Simulation summary

[transition-state theory on HSE06-D3(BJ)//r2SCAN+rVV10 with a ωB97M-V cluster correction] a-SiO2 with 4.1 Si-CH3 groups/nm², etch step (*O)2Si(CH3)2 + HF(g) + HF(g) → (*O)2SiF(CH3) + CH4(g) + HF(g) (HF replacing CH3, with a second HF as the proton's relay), Si site with initial bond lengths Si-O 1.64, 1.65 Å and Si-C 1.84, 1.85 Å, breaking the 1.85 Å bond, 1.45 nm² cell (remark: r2SCAN+rVV10 missed its lab check on barriers; may include the release of crowding strain; one patch of a glass that a learned potential made; one site of one small amorphous model): base-10 logarithm of the first-order rate constant in s⁻¹ for reaction of the adsorbed reactant at 25 °C = -23.6, base-10 logarithm of the first-order rate constant in s⁻¹ for reaction of the adsorbed reactant at 250 °C = -8.5, base-10 logarithm of the first-order rate constant in s⁻¹ for reaction of the adsorbed reactant at 600 °C = -0.5